Q: What does PBE0 give for Ca on Ga's site next to interstitial H in beta-Ga2O3 (space group C2/m)?
A: The (+/0) CTL above the VBM is 0.86 eV.

Q: What does r2SCAN give for a C(O)-Na(i) pair in α-quartz silicon(IV) oxide (remark: C_O–Na_i(+3) may not be converged; C_O–Na_i(+2) may not be converged; the host may rearrange around C_O–Na_i(+3))?
A: The (3+/2+) CTL above the VBM is -0.03 eV.